Calculated properties

Q: What does HSE06 give for a Si dangling-bond defect (nearest neighbors: two O, one Si) near the Si0.75Ge0.25(110)/SiO2 interface with the Si0.75Ge0.25 epitaxially strained to Si (1.4 Å into the amorphous SiO2 from interface 1, total charge 0, reaction: Si• + H2 → Si-H + H) (remark: one path at one site in one model; this method missed its lab check)?
A: The reaction energy from separated reactants to separated products is 0.73 eV.

Task: estimate the r2SCAN result for a Ge3≡Ge• dangling bond near the GeO2/Ge(110) interface (0.9 Å into the Ge from interface 1, total charge 0, reaction: Ge• + H2 → Ge-H + H) (remark: one path at one site in one model; may include a change elsewhere in the stack; not checked against measurements).
Answer: reaction energy from separated reactants to separated products 1.54 eV

Task: estimate the RPBE result for an N3≡Al• dangling bond near the Si3N4/polar Al0.25Ga0.75N interfaces (0.7 Å into the Al0.25Ga0.75N from interface 1, the metal face, (0001), of Al0.25Ga0.75N against Si3N4, total charge 0, reaction: Al• + H2 → Al-H + H) (remark: one path at one site in one model; not checked against measurements).
Answer: reaction energy from separated reactants to separated products 1.24 eV